Relaxed structures from a DFT study of F at the (10-13)[1-210] symmetric tilt grain boundary in hcp Ru

They can include metastable forms and reference structures, such as a clean host or a free molecule. Learned potentials proposed many of the starting structures, and made any amorphous part.

A bicrystal and its third vector (FRu131), relaxed in r2SCAN:
132
Lattice="8.1123 0 0 4.0562 8.2173 0.0021 0.0001 0.007 26.9358" pbc="T T T"
Ru 4.733 7.325 -0.001
Ru 7.436 7.323 0.002
Ru 10.139 7.325 -0.001
Ru 2.029 1.071 1.258
Ru 4.731 1.071 1.258
Ru 7.436 1.072 1.258
Ru 3.38 5.484 1.336
Ru 6.085 5.487 1.333
Ru 8.787 5.487 1.333
Ru 3.38 3.083 2.322
Ru 6.083 3.081 2.326
Ru 8.789 3.081 2.326
Ru 4.731 7.544 2.619
Ru 7.436 7.541 2.622
Ru 10.141 7.544 2.619
Ru 4.731 5.103 3.571
Ru 7.436 5.1 3.575
Ru 10.141 5.103 3.571
Ru 2.029 1.349 3.841
Ru 4.731 1.349 3.841
Ru 7.436 1.347 3.843
Ru 6.083 7.105 4.82
Ru 8.789 7.105 4.82
Ru 11.492 7.104 4.823
Ru 3.38 3.328 5.015
Ru 6.084 3.341 4.998
Ru 8.788 3.341 4.998
Ru 0.677 0.886 6.044
Ru 3.38 0.889 6.04
Ru 6.083 0.886 6.044
Ru 4.733 5.333 6.225
Ru 7.436 5.327 6.228
Ru 10.139 5.333 6.225
Ru 2.029 2.896 7.248
Ru 4.73 2.896 7.248
Ru 7.436 2.887 7.239
Ru 6.091 7.328 7.449
Ru 8.781 7.328 7.449
Ru 11.492 7.323 7.455
Ru 3.38 4.884 8.471
Ru 6.085 4.884 8.461
Ru 8.786 4.884 8.461
Ru 0.686 1.116 8.658
Ru 3.379 1.11 8.673
Ru 6.073 1.116 8.658
Ru 4.745 6.883 9.641
Ru 10.127 6.883 9.641
Ru 7.436 6.903 9.692
Ru 2.012 3.131 9.899
Ru 4.748 3.131 9.899
Ru 7.436 3.124 9.887
Ru 7.436 0.7 10.837
Ru 2.036 0.665 10.856
Ru 4.723 0.665 10.856
Ru 3.38 5.125 11.14
Ru 6.052 5.1 11.101
Ru 8.819 5.1 11.101
Ru 3.38 2.699 12.14
Ru 6.087 2.729 12.13
Ru 8.785 2.729 12.13
Ru 4.66 7.139 12.219
Ru 10.21 7.139 12.219
F 7.439 6.592 12.76
Ru 7.436 4.584 13.445
Ru 2 0.934 13.48
Ru 4.76 0.934 13.48
Ru 7.436 0.901 13.457
Ru 4.738 4.678 13.456
Ru 10.134 4.678 13.456
Ru 4.747 7.159 14.714
Ru 7.436 7.228 14.73
Ru 10.126 7.159 14.714
Ru 3.38 2.732 14.793
Ru 6.076 2.729 14.787
Ru 8.797 2.729 14.787
Ru 3.38 5.145 15.776
Ru 6.08 5.144 15.782
Ru 8.792 5.144 15.782
Ru 2.023 0.695 16.08
Ru 4.738 0.694 16.08
Ru 7.436 0.689 16.084
Ru 2.024 3.139 17.041
Ru 4.736 3.139 17.041
Ru 7.436 3.131 17.025
Ru 4.728 6.885 17.299
Ru 7.436 6.88 17.265
Ru 10.145 6.885 17.299
Ru 0.68 1.127 18.276
Ru 3.38 1.137 18.278
Ru 6.081 1.127 18.276
Ru 3.38 4.901 18.467
Ru 6.087 4.896 18.455
Ru 8.785 4.896 18.455
Ru 6.088 7.34 19.484
Ru 8.784 7.34 19.484
Ru 11.492 7.341 19.491
Ru 2.028 2.906 19.689
Ru 4.732 2.906 19.689
Ru 7.436 2.906 19.69
Ru 4.733 5.347 20.708
Ru 7.436 5.343 20.701
Ru 10.139 5.347 20.708
Ru 0.675 0.908 20.903
Ru 3.38 0.908 20.9
Ru 6.085 0.908 20.903
Ru 3.38 3.355 21.935
Ru 6.084 3.352 21.932
Ru 8.788 3.352 21.932
Ru 6.085 7.117 22.113
Ru 8.788 7.117 22.113
Ru 11.492 7.118 22.115
Ru 2.028 1.357 23.094
Ru 4.732 1.357 23.094
Ru 7.436 1.359 23.094
Ru 4.734 5.114 23.358
Ru 7.436 5.113 23.36
Ru 10.139 5.114 23.358
Ru 4.733 7.556 24.317
Ru 7.436 7.554 24.314
Ru 10.14 7.556 24.317
Ru 3.38 3.095 24.605
Ru 6.084 3.098 24.61
Ru 8.789 3.098 24.61
Ru 3.38 5.5 25.604
Ru 6.083 5.5 25.604
Ru 8.789 5.5 25.604
Ru 2.029 1.085 25.679
Ru 4.731 1.085 25.679
Ru 7.436 1.085 25.679
Ru 2.028 3.557 26.934
Ru 4.732 3.557 26.934
Ru 7.436 3.557 26.931

A bicrystal and its third vector (FRu87), relaxed in r2SCAN:
88
Lattice="5.4082 0 0 1.352 8.2173 0.0046 -0.0001 0.0151 26.9236" pbc="T T T"
Ru 2.028 3.547 0.002
Ru 4.732 3.547 0.002
Ru 2.031 7.324 0.003
Ru 4.733 7.32 0.005
Ru 2.029 1.069 1.261
Ru 4.734 1.071 1.261
Ru 3.381 5.482 1.338
Ru 6.086 5.486 1.334
Ru 0.677 3.081 2.33
Ru 3.382 3.082 2.327
Ru 2.028 7.54 2.623
Ru 4.734 7.542 2.624
Ru 2.03 5.099 3.574
Ru 4.734 5.1 3.574
Ru 2.028 1.346 3.845
Ru 4.733 1.346 3.845
Ru 3.379 7.102 4.822
Ru 6.088 7.103 4.824
Ru 0.678 3.34 5
Ru 3.38 3.328 5.015
Ru 3.38 0.888 6.038
Ru 0.679 0.882 6.056
Ru 2.028 5.331 6.229
Ru 4.732 5.33 6.227
Ru 4.732 2.888 7.244
Ru 2.032 2.896 7.258
Ru 3.387 7.327 7.453
Ru 6.08 7.329 7.455
Ru 3.388 4.882 8.466
Ru 6.081 4.89 8.455
Ru 0.673 1.113 8.674
Ru 3.384 1.11 8.665
Ru 2.034 6.879 9.638
Ru 4.73 6.896 9.681
Ru 4.734 3.115 9.88
Ru 2.03 3.162 9.915
Ru 2.067 0.668 10.857
Ru 4.692 0.658 10.863
Ru 3.358 5.094 11.11
Ru 6.105 5.11 11.099
Ru 0.681 2.736 12.127
Ru 3.378 2.698 12.134
Ru 2.038 7.225 12.174
F 4.738 6.574 12.787
Ru 4.731 4.584 13.435
Ru 2.028 4.702 13.432
Ru 1.99 0.934 13.477
Ru 4.769 0.933 13.474
Ru 2.029 7.178 14.704
Ru 4.735 7.246 14.738
Ru 0.68 2.731 14.773
Ru 3.376 2.747 14.788
Ru 3.375 5.157 15.771
Ru 6.088 5.162 15.77
Ru 2.022 0.707 16.082
Ru 4.739 0.719 16.075
Ru 2.03 3.154 17.024
Ru 4.729 3.154 17.03
Ru 2.028 6.902 17.29
Ru 4.733 6.897 17.265
Ru 0.674 1.142 18.265
Ru 3.381 1.152 18.275
Ru 6.082 4.912 18.447
Ru 3.382 4.917 18.454
Ru 3.384 7.354 19.477
Ru 6.079 7.354 19.479
Ru 2.029 2.921 19.683
Ru 4.733 2.924 19.681
Ru 2.028 5.361 20.696
Ru 4.732 5.362 20.701
Ru 0.677 0.925 20.897
Ru 3.381 0.922 20.893
Ru 0.676 3.367 21.923
Ru 3.38 3.369 21.929
Ru 3.38 7.135 22.108
Ru 6.085 7.13 22.106
Ru 2.03 1.371 23.086
Ru 4.731 1.373 23.087
Ru 2.027 5.128 23.35
Ru 4.734 5.126 23.352
Ru 2.028 7.569 24.307
Ru 4.731 7.57 24.308
Ru 0.676 3.111 24.6
Ru 3.381 3.111 24.599
Ru 3.38 5.515 25.596
Ru 6.086 5.514 25.597
Ru 2.027 1.1 25.671
Ru 4.732 1.1 25.671

A bicrystal and its third vector (FRu43), relaxed in r2SCAN:
44
Lattice="2.7041 0 0 -1.3521 8.2173 0.0036 0.0004 0.0119 26.877" pbc="T T T"
Ru 2.028 3.551 0
Ru -0.676 7.324 0.007
Ru 2.028 1.073 1.263
Ru 0.676 5.486 1.339
Ru 0.676 3.085 2.33
Ru -0.676 7.546 2.626
Ru -0.676 5.106 3.572
Ru 2.028 1.355 3.845
Ru 0.676 7.107 4.827
Ru 0.676 3.339 5.009
Ru 0.676 0.881 6.056
Ru -0.676 5.333 6.229
Ru 2.028 2.898 7.249
Ru 0.676 7.336 7.461
Ru 0.676 4.895 8.45
Ru 0.676 1.118 8.668
Ru -0.676 6.917 9.685
Ru 2.028 3.145 9.897
Ru 2.028 0.665 10.835
Ru 0.676 5.077 11.069
Ru 0.676 2.697 12.106
F -0.672 6.565 12.7
Ru -0.676 4.572 13.416
Ru 2.029 0.959 13.455
Ru 0.677 2.719 14.743
Ru -0.675 7.244 14.668
Ru 0.677 5.146 15.734
Ru 2.029 0.7 16.036
Ru 2.029 3.151 16.99
Ru -0.675 6.888 17.211
Ru 0.677 1.139 18.225
Ru 0.677 4.915 18.407
Ru 0.677 7.35 19.428
Ru 2.029 2.919 19.643
Ru -0.675 5.359 20.653
Ru 0.677 0.92 20.85
Ru 0.677 3.364 21.882
Ru 0.677 7.129 22.06
Ru 2.029 1.366 23.041
Ru -0.675 5.123 23.306
Ru -0.675 7.565 24.262
Ru 0.677 3.106 24.554
Ru 2.029 1.096 25.627
Ru 0.677 5.511 25.553
